DFT results

Task: estimate the HSE06 hybrid DFT result for TaCu2Al (space group Cmmm).
Answer: density of states within about 0.4 eV of the Fermi level 0.392 states/eV per atom

Task: estimate the PET-OMAD-S+D3(BJ) (machine-learned potential) result for PSeCl (space group R3m).
Answer: lowest optical phonon at the zone centre (negative if imaginary) 123.7 cm⁻¹